Within HSE06 on r2SCAN geometries, an O atom (bonded to 2 In and 2 Zn; 2.52 Å from the defect) at interstitial H (charge -1; as H on metal; nearest metals Zn at 1.9 Å, In at 1.9 Å, Zn at 2.2 Å, Zn at 2.5 Å and Zn at 3.2 Å) in non-crystalline In–Ga–Zn oxide with [In]:[Ga]:[Zn] = 1:1:4 (remark: such values missed their lab check; a learned potential made the glass; usually not the lowest form at this charge; includes a lasting rearrangement of the glass) is found to have a C_Q (e²qQ/h) of ¹⁷O of -1.96 MHz. An O atom (bonded to 1 In and 2 Ga; 2.24 Å from the defect) at an O vacancy (charge +2; the missing O was bonded to 3 In and 1 Ga; nearest metals In at 2.4 Å, In at 2.5 Å, Ga at 2.7 Å, In at 2.7 Å and Ga at 3.2 Å) in amorphous In-Ga-O with In:Ga = 1:1 was studied in r²SCAN (remark: such values missed their lab check; a learned potential made the glass; the structure isn't a minimum in HSE06), where its C_Q (e²qQ/h) of ¹⁷O equals 4.76 MHz and its quadrupolar asymmetry parameter ηQ equals 0.67. An N atom (in C6H19N3OTa; bonded to 2 C and Ta; accepting an H bond from O; one of 2 alike) of the adsorbed product of the step O-Ta(NMe2)4* + H2O → O-Ta(NMe2)3(OH)* + HNMe2 (earlier: Ta(NMe2)5 binds at O-H and loses NMe2 as HNMe2) on hydroxylated h-La2O3(0001) with 10.0 OH nm⁻² (coverage 0.83 per nm²) was studied in r2SCAN ΔSCF on r2SCAN+rVV10 geometries (remark: not checked against measurements; one of several forms of this termination; the surface is metastable, as it has a lower form; the product may have lower forms; a little less sure, as it converged slowly), where its N 1s binding energy shift with respect to N bonded to 2 C and Ta in gaseous pentakis(dimethylamido)tantalum, average of 5 such atoms equals -1.51 eV and its final-state contribution to the N 1s core-level shift vs. N bonded to 2 C and Ta in gas-phase Ta(NMe2)5, averaged over 5 such atoms equals -0.75 eV. Within HSE06 ΔSCF, a Ga atom (bonded to 4 N at 1.93 to 1.95 Å; 3.0 Å from the defect's centre; 3.3 Å into the Al0.25Ga0.75N from the interface at the metal face (0001) of Al0.25Ga0.75N) at interstitial H (charge +1; 1.4 Å into the Al0.25Ga0.75N from the interface at the metal face (0001) of Al0.25Ga0.75N) in a stack of Si3N4 on the polar planes of Al0.25Ga0.75N (remark: atoms' shifts narrowly missed their lab check; one small model of the interface) is found to have a Ga 2p binding energy shift with respect to the same atom without the defect of 0.41 eV. the reaction AlH(N(CH3)3)* → AlH* + N(CH3)3* on Al/Cu-terminated η2-CuAl(001) (axes b < c < a) was studied in harmonic transition-state theory on rev-vdW-DF2 (remark: this method missed its lab check on barriers), where its log10 of the forward rate constant in s⁻¹ at 200 °C equals 6.4, its log10 of the forward rate constant in s⁻¹ at 300 °C equals 7.6, its log10 of the forward rate constant in s⁻¹ at 400 °C equals 8.5 and its log10 kb (s⁻¹ per site, unit coverages) at 300 °C equals 6.4. Within r2SCAN+rVV10 on rescaled rev-vdW-DF2 geometries, Zr-substituted CoSi2(110) (one Co replaced in the terminating Co/Si plane) (Zr relaxes off the site) (remark: the same calculation in rev-vdW-DF2 missed its lab check on pure metals) is found to have a ΔE for host + Zr(s) → host with Zr replacing one Co + Co(s, ferromagnetic) of -0.21 eV and an E_seg (vs. equivalent site 3.8 Å deep, negative when this site is preferred) of -2.25 eV. Within B3LYP-D4/C-PCM, the first intermediate in the aqueous cleavage of the Si-O bond of Si(CF3)(OH)2-OSiH3 (a cluster model of a low-k film or a silane's monolayer) by H3PO4 (3 further explicit waters, etchant at 1 mol/L, associative path; at this point: adduct) is found to have a Si–O(leaving group) distance of 1.660 angstrom. Within HSE, Pt at the Ga position (Pt_Ga) in β-gallium oxide (C2/m) (charge 0, spin 1/2, on the Ga site with 6 O at a mean 2.00 Å, about C1 symmetry, nucleus: Ga with 6 O at 1.93 to 2.13 Å, 3.13 Å from the atom with the most spin) (remark: the isotropic part lacks core polarization) is found to have an A_iso(⁶⁹Ga) of -16.7 MHz and a ⁶⁹Ga anisotropic hyperfine parameter b (A∥ = a + 2b) of 0.21 MHz. The (375) surface of TiN (Fm-3m) (unreconstructed, vicinal to Ti-ended (111), second lowest-energy edge termination in PBEsol at midway chemical potentials, whose least coordinated atom is Ti with 2 neighbours, stoichiometric) was studied in LDA on rescaled PBEsol geometries (remark: not checked against measurements), where its specific surface energy (chemical potentials midway between the pure elements' limits) equals 4.34 J/m². Dissolved Bi in Ta2C (P-3m1) (rich limits set by the pure elements or spontaneous vacancies, ignoring other compounds) was studied in RPBE on r2SCAN geometries (remark: the same calculation in r2SCAN missed its lab check), where its equilibrium activation energy for diffusion by the Ta vacancy mechanism, relative to its most stable site (Ta-rich limit) equals 7.81 eV and its equilibrium Ea for Ta-vacancy-assisted diffusion from the ground-state site, C-rich equals 6.82 eV. the gas-phase reaction Hf(CH3O)(MeCp)2(CH3) + cyclo[OSiH2OSiH2] → Hf(OSiH2OSiH2(cyclo[C(CH3)CHCHCHCH]))(CH3O)(MeCp)(CH3) (second reactant: a molecular model of a siloxane ring of two Si; surface modeled: silica) was studied in ωB97X-D3(BJ), where its q(Hf) (Hirshfeld, product) equals 0.69 e and its q_Hirshfeld(Si) at the reaction site in the product equals 0.40 e. Within r²SCAN, a Zn atom (bonded to 3 O; 3.96 Å from the defect) at an O vacancy (charge +2; the missing O was bonded to 2 Ga and 1 Zn; nearest metals Ga at 2.7 Å, Ga at 3.2 Å, Ga at 3.3 Å, Zn at 3.4 Å and Ga at 3.5 Å) in amorphous Ga-Zn oxide (Ga:Zn = 1:1) (remark: not checked against measurements; a learned potential made the glass; includes a lasting rearrangement of the glass; without the cell's charged background, about 0.2 eV higher per unit of positive charge; with the core hole its sign may differ) is found to have a ΔEB(Zn 1s, initial state) with respect to the pristine-film Zn average of 0.97 eV and a Zn 1s binding energy shift without final-state effects, relative to the same atom in the absence of the defect of 0.28 eV. The reaction Si-H* + SiH2(NMe2)2 → Si-SiH2(NMe2)* + HNMe2 (ligand exchange on a hydrogen-ended surface) on Si(100)-(2×1), with one H on each dimer atom (1.18 nm² cell) was studied in r2SCAN+rVV10 (remark: so low a frequency is only rough), where its transition-state ν_imag (lower bound) equals 36 cm⁻¹. A Si–La defect pair (Si_Al–La_Al) in α-alumina (R-3c) (charge 0, spin 1/2, about C1 symmetry, nucleus: O with 1 Si at 1.72 Å and 3 Al at 1.92 to 2.09 Å, 1.72 Å from the atom with the most spin) was studied in r2SCAN on HSE06 geometries (remark: this charge is never the stable one), where its ∫(ρ↑ − ρ↓) dV over the atom's Voronoi cell equals 0.039 electrons. An O atom (bonded to 2 Si at 1.60 to 1.72 Å with an angle of 138°; 3.4 Å from the defect's centre; 0.1 Å into the amorphous SiO2 from the interface) at interstitial H (charge -1; 2.6 Å into the Si from the interface) in a stack of SiO2/Si(110) was studied in HSE (remark: one small model of the interface), where its q_IAO(O) in the ground state equals -0.95 e. Within r²SCAN, a Sn–Nb defect pair (Sn_Hf–Nb_Hf) in monoclinic hafnium oxide (P2_1/c) (in its lowest form at each charge) (remark: the supercell may bias an open shell's anisotropy; not checked against measurements) is found to have a P_min (q = 0), lowest principal value of the elastic dipole tensor Pij (P > 0 for expansion) of -2.8 eV, an intermediate principal elastic dipole component, charge 0 (sign convention: positive = expansive) of -1.8 eV and a maximum eigenvalue of the elastic dipole tensor Pij for q = 0 (positive = expansive) of 1.2 eV.